DFT results

Crystal  Space group  Theory  Crystallographic density Dx [g/cc]  E_hull (compound itself excluded from the hull) [meV/atom]  Cohesive energy of the solid [eV atom⁻¹]  D(EF) [per eV per atom]
Nb2Fe3Zn  P63/mmc  r²SCAN  8.42  22  4.78  0.84